DFT results

1. Sr2Ca3Mg (space group Cmmm, #65): r2SCAN meta-GGA free-carrier plasma energy without interband screening 2.69 eV, lowest bulk plasmon energy 8.46 eV, localized surface plasmon resonance quality factor −ε_1/ε_2 at 633 nm 1.9, opaque-surface solar absorptance α_sol 27 %, T_vis of a 10 nm film 63 %, hyperbolic bandwidth 0.00 eV
2. BaPdAuAl2 (space group P4/nmm, #129): r2SCAN meta-GGA (remark: metallic, and in good metals electrons carry most of the heat) bulk-to-shear modulus ratio 2.97, longitudinal sound velocity v_L 3.62 km/s, transverse wave speed c_T 1.75 km/s, average elastic wave velocity v_m 1.96 km/s, Debye temperature T_D 208 K, glass limit of κ_lat 0.50 W/(m K)
3. CO2-I: r²SCAN+rVV10 band gap pressure coefficient 104 meV/GPa, calculated band-gap deformation potential dE_g/d ln V -1.32 eV, calculated direct-gap volume deformation potential a_V -1.32 eV, bulk modulus 12.7 GPa; vs experiment: bulk modulus = 6.1 GPa (I)
4. MgCr2O2(PO4)2 (space group P1, #1): r²SCAN+U distance to the convex hull 36 meV per atom, density 3.52 g/cm^3
5. SrV(PO4)2 (space group C2/m, #12): GW (G0W0 from r²SCAN) calculated band gap 2.52 eV
6. Na2C2O4N8·3H2O (space group C2): r2SCAN meta-GGA 44 component of the elastic stiffness tensor in Voigt notation 4.3 GPa, 55 component of the elastic stiffness tensor in Voigt notation 8.9 GPa, 66 component of the elastic stiffness tensor in Voigt notation 16.4 GPa, 15 component of the elastic stiffness tensor in Voigt notation -8.9 GPa, 25 component of the elastic stiffness tensor in Voigt notation -3.7 GPa, 35 component of the elastic stiffness tensor in Voigt notation 0.1 GPa
7. EuCo3O6 (space group C2/m, #12): r²SCAN+U net magnetization 0.60 μB/atom
8. half-Heusler TiCoSb: r2SCAN meta-GGA B_0 154 GPa
9. C2H9GeNO (space group Pnma, #62): r²SCAN+rVV10 shifted to the HSE06 gap direct absorption onset at α = 1 μm⁻¹ 5.40 eV, calculated onset–gap separation (E_onset − E_gap) 0.47 eV, direct absorption onset at α = 10 μm⁻¹ 6.39 eV, α_dir(589 nm) 0.00 per μm, ideal solar cell efficiency for a 0.5 μm thick absorber with direct absorption only 0.0 %
10. Pb2InNpO8 (space group Cmmm, #65): r2SCAN meta-GGA formation energy -1.80 eV/atom
11. CrNi2Pt (space group I-4m2, #119): r2SCAN meta-GGA size of the spin moment per chromium atom with spin-orbit interaction included 2.64 μ_B, total spin moment M_spin with spin–orbit coupling (SOC) 0.14 μB per formula unit
12. C7H11ClN2O2S (space group P-1, #2): r²SCAN+rVV10 VB1–VB2 splitting 0.10 eV